DFT results

Compound & Space group & Theory & Result \\
\hline
Ag$_{3}$Zn$_{5}$ & Cmmm & r2SCAN & Im ε$_{inter}$ at ħω = 0.5 eV 43; Im ε$_{inter}$ at ħω = 0.75 eV 18; Im ε$_{inter}$ at ħω = 1 eV 14; Im ε$_{inter}$ at ħω = 1.25 eV 20; Im ε$_{inter}$ at ħω = 1.5 eV 20; Im ε$_{inter}$ at ħω = 2 eV 16 \\
Y2Ru2Sn2C & C2/m & r2SCAN & L* (CIELAB colour) 72; a* value 2; b* coordinate in CIELAB colour space 1; CIELAB chroma C* 2 \\